Simulation summary

| crystal | symmetry | functional | result |
|---|---|---|---|
| BaAg4Zn2 | I4/mmm | r²SCAN | average net Bader charge per Ba atom 1.21 e; average net Bader charge per Ag atom -0.36 e; average net Bader charge per Zn atom 0.12 e |
| Ge1 Ir1 Mn1 | P-62m, No. 189 | r²SCAN | average net Bader charge per Mn atom 0.95 e; average net Bader charge per Ir atom -0.97 e; average net Bader charge per Ge atom 0.02 e |
| TmN | Fm-3m | r²SCAN | average net Bader charge per Tm atom 1.92 e; average net Bader charge per N atom -1.92 e |
| TcC4H6S4 | C2/m, No. 12 | r²SCAN+rVV10 | average net Bader charge per Tc atom 1.00 e; average net Bader charge per C atom -0.16 e; average net Bader charge per H atom 0.08 e; average net Bader charge per S atom -0.21 e |
| RbKPdS2 | Imm2 | r²SCAN+rVV10 | average net Bader charge per Rb atom 0.78 e; average net Bader charge per K atom 0.80 e; average net Bader charge per Pd atom 0.22 e; average net Bader charge per S atom -0.90 e |
| HfCrGe | Pnma | r²SCAN | average net Bader charge per Hf atom 1.39 e; average net Bader charge per Cr atom 0.31 e; average net Bader charge per Ge atom -1.69 e |
| At4 Cs1 Li3 | Pm, No. 6 | r²SCAN+rVV10 | average net Bader charge per Cs atom 0.81 e; average net Bader charge per Li atom 0.89 e; average net Bader charge per At atom -0.87 e |
| In1 Ni2 Sr2 | C2/c, No. 15 | r²SCAN | average net Bader charge per Sr atom 1.24 e; average net Bader charge per Ni atom -0.91 e; average net Bader charge per In atom -0.66 e |
| Hf1 Si2 Zr3 | Fmm2, No. 42 | r²SCAN | average net Bader charge per Hf atom 0.59 e; average net Bader charge per Zr atom 0.91 e; average net Bader charge per Si atom -1.66 e |
| Am1 Br6 Rb2 | C2/m, No. 12 | r²SCAN+rVV10 | average net Bader charge per Rb atom 0.88 e; average net Bader charge per Am atom 1.93 e; average net Bader charge per Br atom -0.61 e |
| CsSr2Cr2F11 | I4/mmm | r²SCAN+U | average net Bader charge per Cs atom 0.95 e; average net Bader charge per Sr atom 1.75 e; average net Bader charge per Cr atom 2.03 e; average net Bader charge per F atom -0.77 e |
| C18H18N4O6 | P1 | r²SCAN+rVV10 | average net Bader charge per C atom 0.32 e; average net Bader charge per H atom 0.15 e; average net Bader charge per O atom -0.98 e; average net Bader charge per N atom -0.65 e |
| Ge4 Ni15 Zr1 | P4/mmm, No. 123 | r²SCAN | average net Bader charge per Zr atom 1.55 e; average net Bader charge per Ni atom -0.16 e; average net Bader charge per Ge atom 0.21 e |
| Ce2MgSi2 | P4/mbm | r²SCAN | average net Bader charge per Ce atom 1.23 e; average net Bader charge per Mg atom 0.90 e; average net Bader charge per Si atom -1.69 e |
| Ca1 Li2 Se4 U1 | P2/m, No. 10 | r²SCAN | average net Bader charge per Li atom 0.91 e; average net Bader charge per Ca atom 1.48 e; average net Bader charge per U atom 1.98 e; average net Bader charge per Se atom -1.32 e |
| BaSrCaMgSi2O8 | P3m1 | r²SCAN | average net Bader charge per Ba atom 1.62 e; average net Bader charge per Sr atom 1.62 e; average net Bader charge per Ca atom 1.63 e; average net Bader charge per Mg atom 1.77 e; average net Bader charge per Si atom 3.30 e; average net Bader charge per O atom -1.65 e |
| RbCaCrCl6 | P-31c | r²SCAN+U+rVV10 | average net Bader charge per Rb atom 0.89 e; average net Bader charge per Ca atom 1.60 e; average net Bader charge per Cr atom 1.68 e; average net Bader charge per Cl atom -0.69 e |
| Ag2 Bi1 Ge1 S4 | Pmn21, No. 31 | r²SCAN+rVV10 | average net Bader charge per Ag atom 0.43 e; average net Bader charge per Bi atom 1.00 e; average net Bader charge per Ge atom 1.35 e; average net Bader charge per S atom -0.80 e |
| SrCa3Br8 | R-3m | r²SCAN+rVV10 | average net Bader charge per Sr atom 1.58 e; average net Bader charge per Ca atom 1.57 e; average net Bader charge per Br atom -0.79 e |
| Ba2AlSe4 | P21/c | r²SCAN+rVV10 | average net Bader charge per Ba atom 1.46 e; average net Bader charge per Al atom 2.23 e; average net Bader charge per Se atom -1.29 e |
| Al(OH)2I·2H2O | C2/c, No. 15 | r²SCAN+rVV10 | average net Bader charge per Al atom 2.61 e; average net Bader charge per O atom -1.39 e; average net Bader charge per H atom 0.60 e; average net Bader charge per I atom -0.67 e |
| Ag2ZnSiTe4 | I-42m | r²SCAN+rVV10 | average net Bader charge per Ag atom 0.13 e; average net Bader charge per Zn atom 0.61 e; average net Bader charge per Si atom 0.88 e; average net Bader charge per Te atom -0.44 e |
| C17H15N2O3P | P-1 | r²SCAN+rVV10 | average net Bader charge per C atom 0.03 e; average net Bader charge per H atom 0.14 e; average net Bader charge per P atom 3.39 e; average net Bader charge per O atom -1.30 e; average net Bader charge per N atom -1.02 e |
| Na4 S4 Ti1 | P-421c, No. 114 | r²SCAN | average net Bader charge per Na atom 0.86 e; average net Bader charge per Ti atom 1.82 e; average net Bader charge per S atom -1.31 e |